DFT results

When a surface Cu atom (bonded to 9 Cu, and to P of the adsorbate; level with the adsorbate-free surface's top heavy atom) beside reacted POCl3 (split into Cl2OP (on Cu) and Cl (on Cu)) on bare Cu(111) (coverage 1.14 per nm²) is calculated with r2SCAN on r2SCAN+rVV10 geometries (remark: other products may be lower), the initial-state Bader charge of Cu (no core hole) is -0.01 e and the Bader charge on Cu in the core-hole state, including the charge of the hole is 0.49 e.
We ran ωB97X-D3(BJ) on the exit-channel complex of the protolysis Pt(CH2CHCH2)2(g) + HCl(g) → Pt(CH2CHCH2)Cl(g) + CH3CHCH2(g) (multiplicity = 1) and found that its d(Pt–C) for the bond broken by the reaction is 2.19 Å, its Pt-C Mayer bond order (bond broken by the reaction) is 1.06, its d(H–Cl) for the bond broken by the reaction is 3.85 Å, its H-Cl Mayer bond order (bond broken by the reaction) is 0.00, its Pt-Cl bond distance (bond that forms during the reaction) is 2.33 Å and its Mayer bond order (MBO) of the Pt–Cl bond created during the reaction is 0.75.
When Er on In's site in zinc-blende InAs in F-43m (neutral) is calculated with DFT (r2SCAN), the off-centre shift of erbium relative to the lattice site is 0.01 Å.
We ran r2SCAN-D4//ωB97X-D3(BJ) on the CO⁺ + AlBr3 + 2e⁻ fragmentation channel of gas-phase AlBr3(CO) under electron impact (remark: not checked against measurements) and found that its E_th (thermochemical, 0 K) is 14.39 eV.
When a Cl atom (in ClMoO2; bonded to Mo, and to Al of the surface) of reacted MoO2Cl2 (split into ClMoO2 (on Al and N) and Cl (on Al)) on clean AlN(10-10) surface (surface coverage 1.08 nm⁻²) is calculated with HSE06 ΔSCF on r2SCAN+rVV10 geometries (remark: not checked against measurements; other products may be lower), the chemical shift ΔE_b of the chlorine 2p3/2 binding energy relative to chlorine bonded to molybdenum in MoO2Cl2 vapour is -3.00 eV.
We ran PBE0-D3(BJ)/SMD//B3LYP-D4 on the aqueous oxidation of the Si-Si bond of SiH(OH)-SiH2 in the ring SiH(OH)(SiH2)3 (a cluster model of amorphous silicon) by HO2⁻ (3 additional explicit water molecules, 1 M etchant, stepwise oxidation) (remark: this method missed its lab check) and found that its effective activation Gibbs energy at 25 °C (maximum rise above the lowest preceding minimum, reactants included) is 30.7 kJ/mol and its log10 of the Eyring rate constant per bond (s⁻¹) at 25 °C and 1 M etchant is 7.4.
When a freestanding (100)-oriented Hf0.5Zr0.5O2 thin film 7 cation layers thick, cut from the ferroelectric orthorhombic Pca2_1 phase (bare faces, alternately stacked Hf and Zr planes, polar direction parallel to c) is calculated with PBEsol on r2SCAN+rVV10 geometries (remark: not checked against measurements), the E_surf (mean of both faces) is 1.55 J/m2, the energy difference E − E_m (m: bulk monoclinic P21/c phase) is 406.8 meV per cation, the bulk energy difference ΔE, parent phase minus monoclinic (P21/c) phase is 55.2 meV per cation and the E_vac(P+ face) − E_vac(P− face) is -0.22 eV.
We ran transition-state theory on r2SCAN+rVV10 on the reaction Si-H + H2O → Si-OH + H2 of one molecule with one Si-H bond in silicon-rich hydrogenated amorphous silicon nitride (SiN:H) with 13% H (modelled as Si52N56H16) (at one 1.48 Å bond picked as typical, with the attacked Si bonded to 1 H, 2 N and 1 Si, and the leaving H to 1 Si) (remark: not checked against measurements; the glass is a bond-switching model; no tunnelling or back reaction) and found that its log10 of the pre-exponential factor in s⁻¹ at 900 °C, including the zero-point contribution is 12.5.
When ZrO2 + 3.12 at.% Zn (cation basis), orthorhombic Pbca, antipolar, with 1.56% of O sites empty to balance the dopant charge (no applied stress, one SQS realization with cell contents Zr31ZnO63) is calculated with DFT (LDA) (remark: not checked against measurements), the shortest edge length of the pseudo-cubic unit cell is 4.983 Å, the pseudocubic lattice parameter b_pc, with a_pc ≤ b_pc ≤ c_pc is 5.041 Å and the longest pseudocubic lattice parameter is 5.202 Å.
We ran RPBE on r2SCAN geometries on slip by 1/2[1-11] on the (110) plane in RuSi (ruthenium monosilicide) in #221 (remark: not checked against measurements) and found that its γ-surface energy at the full slip vector, atoms relaxed only perpendicular to the slip plane is 1343 mJ/m².
We ran DFT (r2SCAN) on Si substituting for Co at the coincidence interface of Si-terminated CoSi2(111) with bcc Ta(110) (substituting for Co 1.6 Å from the interface plane, one antisite atom per 1.22 nm², matched at 5:8 surface cells, rotated by 24.7°, Ta strained by 0.5% and -1.5%) (remark: not checked against measurements; an idealized interface, with no sites tried inside the Ta) and found that its segregation energy relative to a substitutional site in bulk CoSi2 (negative = favorable segregation) is 0.27 eV.
We ran DFT (r2SCAN) on N on O's site in amorphous In-Zn oxide (In:Zn = 1:3) (at an O site originally bonded to Zn at 1.95 Å, Zn at 1.98 Å, Zn at 2.01 Å, In at 2.22 Å, Fermi level at the conduction band minimum, against ½N2 and ½O2) (remark: a learned potential made the glass; not checked against measurements, and a related check on crystals missed; one site in one model) and found that its defect formation energy, q = -1 is 3.85 eV.